The etch step (*Si)3Si• + CH3Cl(g) → (*Si)3SiCl + CH3(g) (the dangling bond taking Cl from CH3Cl) on Si(111), with one H on each top Si atom (1.15 nm² cell) was studied in r2SCAN+rVV10 (remark: not checked against measurements), where its E<sub>ads</sub> of the reactant (negative if bound) equals -0.21 eV, its E(separated products) − E(separated reactants) equals -0.64 eV, its E(adsorbed products) − E(separated reactants) equals -0.69 eV and its E<sub>des</sub> of the gaseous product equals 0.04 eV. Within HSE06-D3(BJ)//r2SCAN+rVV10, the etch step (*O)HfF3 + HCl(g) → *OH + HfClF3(g) (HCl breaking the last Hf-O back bond; once the site has reacted with 2 HF; Hf in place of the reacting Si atom; the site also has a dative bond to *OH) on single-silanol-terminated (101) surface of α-cristobalite SiO<sub>2</sub> with a hydroxyl density of 4.9 nm⁻² (A<sub>cell</sub> = 1.63 nm²) (remark: not checked against measurements; the reference surface relaxed to a lower form) is found to have an E<sub>ads</sub> of the reactant (negative if bound) of -0.26 eV, an E(separated products) − E(separated reactants) of 1.09 eV and an energy of reaction for the most favourable site examined, with reactants and products at infinite separation of 1.00 eV.